Sr₂PdPtO₆ (R3̄, no. 148) | r2SCAN shifted to the HSE06 gap | n∞: 3.66 | electronic dielectric constant: 13.4 | optical constant n at 589 nm: 4.31 | long-wavelength refractive-index anisotropy: 0.171 | 589 nm birefringence: 0.218 | direct absorption edge (α = 1 μm⁻¹): 1.30 eV
Pb₂MnI₆ (P3̄1m, no. 162) | r2SCAN+U+rVV10 shifted to the HSE06 gap | n∞: 2.37 | electronic dielectric constant: 5.62 | optical constant n at 589 nm: 2.54 | long-wavelength refractive-index anisotropy: 0.099 | 589 nm birefringence: 0.132 | νd: 11
NaPb2AcS4 (I4/mmm) | r2SCAN+rVV10 shifted to the HSE06 gap | n∞: 2.99 | electronic dielectric constant: 8.92 | optical constant n at 589 nm: 3.59 | long-wavelength refractive-index anisotropy: 0.031 | 589 nm birefringence: 0.003 | direct absorption edge (α = 1 μm⁻¹): 1.50 eV
Cs2PbCu2Cl6 (C2/m) | r2SCAN+rVV10 shifted to the HSE06 gap | n∞: 1.86 | electronic dielectric constant: 3.48 | optical constant n at 589 nm: 1.93 | long-wavelength refractive-index anisotropy: 0.058 | 589 nm birefringence: 0.072 | νd: 17
C₁₈H₂₀N₄NiO₆ (P1̄, no. 2) | r2SCAN+rVV10 shifted to the HSE06 gap | n∞: 1.75 | electronic dielectric constant: 3.05 | optical constant n at 589 nm: 1.78 | long-wavelength refractive-index anisotropy: 0.303 | 589 nm birefringence: 0.336 | νd: 29
FrLiPo (P4/nmm, no. 129) | r2SCAN shifted to the HSE06 gap with spin–orbit coupling | n∞: 2.41 | electronic dielectric constant: 5.80 | optical constant n at 589 nm: 2.68 | long-wavelength refractive-index anisotropy: 0.029 | 589 nm birefringence: 0.040 | direct absorption edge (α = 1 μm⁻¹): 1.43 eV
Cu2PdCl4 (I4/m) | r2SCAN shifted to the HSE06 gap | n∞: 2.39 | electronic dielectric constant: 5.70 | optical constant n at 589 nm: 3.70 | long-wavelength refractive-index anisotropy: 0.467 | 589 nm birefringence: 0.650 | direct absorption edge (α = 1 μm⁻¹): 1.99 eV
Rb₃SrPb₂F₉ (P3̄m1, no. 164) | r2SCAN shifted to the HSE06 gap with spin–orbit coupling | n∞: 1.57 | electronic dielectric constant: 2.46 | optical constant n at 589 nm: 1.60 | long-wavelength refractive-index anisotropy: 0.003 | 589 nm birefringence: 0.005 | νd: 29